{"compound": "Mg diffusion along the Σ3 (111)[1-10] symmetric tilt grain boundary in bcc Mo", "method": "RPBE", "remark": "the same calculation in r2SCAN missed its lab check", "Mg_Mo–V_Mo pair migration barrier along [1-10] [eV]": 1.60, "Mg_Mo–V_Mo pair migration barrier along [11-2] [eV]": 1.60, "energy barrier for Mg interstitial or interstitialcy migration along [1-10] [eV]": 1.64, "energy barrier for Mg interstitial or interstitialcy migration along [11-2] [eV]": 1.64}